DFT results

| Crystal | Symmetry | Case | Theory | Result |
|---|---|---|---|---|
| LaIn$_{2}$Ge | No. 99 | - | r2SCAN | electron–phonon coupling constant λ 0.35; share of the total EPC constant due to the three lowest-frequency phonon branches 28 %; T$_{c}$ 0.00 K; anisotropic T$_{c}$ 0.00 K; Sommerfeld constant γ including the electron-phonon factor (1 + λ) 3.8 mJ/(K² mol of formula units); total DOS at the Fermi level (both spins) 0.30 per eV per atom |
| IrTe$_{6}$Br$_{3}$ | No. 167 | absolute temperature 300 K | r2SCAN+rVV10 | lattice thermal conductivity κ$_{L}$ 1.1 W/(m K); lattice thermal conductivity κ$_{l}$ in the absence of isotopic disorder 1.1 W/(m K); lattice thermal conductivity κ$_{L}$ for 100 nm grains 0.88 W/(m K); phonon thermal diffusivity D$_{ph}$ 0.81 mm²/s; constant-volume volumetric heat capacity ρc_v 1.30 MJ/(m³ K); heat-capacity-weighted anharmonic linewidth (% of frequency) 2.0 |